DFT results

We ran r²SCAN on iridium-193 Mössbauer spectra of Ir3Mn (I4/mmm) and found that its average Mössbauer isomer shift (IS) referenced to iridium metal is 0.38 mm/s.
We ran r²SCAN on SnNi2Ho2 (P4/mbm) and found that its reflectivity at 450 nm is 53 %, its reflectivity at 550 nm is 53 %, its reflectivity at 633 nm is 57 % and its reflectivity at 650 nm is 57 %.
When SnNb3P6O24 (R3) is calculated with r²SCAN, the modulus of rigidity (G) is 35.9 GPa, the tensile modulus is 91.1 GPa, the Poisson's ratio (μ) is 0.27, the ρ is 3.31 g/cm^3, the bulk modulus B is 62.2 GPa and the universal anisotropy index A^U is 1.4.
When LiUBr2Cl4 (C2) is calculated with r2SCAN+rVV10, the mean Bader effective charge QB of Li is 0.91 e, the mean Bader effective charge QB of U is 2.43 e, the mean Bader effective charge QB of Br is -0.51 e and the mean Bader effective charge QB of Cl is -0.58 e.
We ran r2SCAN+U on CrMn3P6Te2O24 (P1) and found that its hole effective mass at 13° from the c axis is 7.7 m0 and its mh at 10° to [100] is 31 m0.
When C15H12Br2N2 (P-1) is calculated with r2SCAN+rVV10, the mean Bader effective charge QB of C is 0.11 e, the mean Bader effective charge QB of H is 0.06 e, the mean Bader effective charge QB of N is -1.11 e and the mean Bader effective charge QB of Br is -0.10 e.
When Al2CaSr5O8F2 (Fmm2) is calculated with r²SCAN, the bulk-to-shear modulus ratio is 1.61, the longitudinal wave speed cL is 6.34 km/s, the transverse wave speed cT is 3.70 km/s, the average sound velocity is 4.11 km/s, the Debye temperature (ΘD) is 510 K and the κL,min is 1.3 W/(m·K).
When IrBiSr2O6 (P21/c) is calculated with r²SCAN, the density of states at the Fermi energy is 0.26 per eV per atom.
When CuFeLa2C (P4/mmm) is calculated with r²SCAN, the modulus of rigidity (G) is 38.2 GPa, the tensile modulus is 98.6 GPa, the Poisson's ratio (μ) is 0.29, the ρ is 6.45 g/cm^3, the bulk modulus B is 78.5 GPa and the universal anisotropy index A^U is 1.9.
We ran r²SCAN on Y4MgIn2 (R-3m) and found that its largest local spin moment inside an integration sphere is 0.24 μ_B.
We ran r²SCAN on Rh3MnMg3 (R-3m) and found that its magnitude of the Mn quadrupole coupling constant is 50.3 MHz, its highest ν_NQR(Mn) is 15.1 MHz, its zz component of the Rh electric-field-gradient tensor in its principal axis system is 6.93 ×10²¹ V/m² and its EFG asymmetry (Rh) is 0.04.
When Ga3ZnCa2 (Fmmm) is calculated with r²SCAN, the cell volume per atom is 21.5 Å^3/atom.
We ran r²SCAN on Ta3Ti4 (P21/m) and found that its mean Bader effective charge QB of Ti is 0.67 e and its mean Bader effective charge QB of Ta is -0.89 e.
We ran r2SCAN+rVV10 on BaGeSb (P-6m2) and found that its ⟨V_Bader⟩(Ba) is 29.3 Å³, its ⟨V_Bader⟩(Ge) is 30.8 Å³ and its ⟨V_Bader⟩(Sb) is 37.7 Å³.
When AlSe (P63mc) is calculated with r2SCAN + spin-orbit coupling, the valence-band spin-splitting energy is 0.00 meV and the conduction-band spin splitting Δc is 0.00 meV.
When Al13Zn3 (Amm2) is calculated with r²SCAN, the formation energy from the elements is 0.03 eV/atom.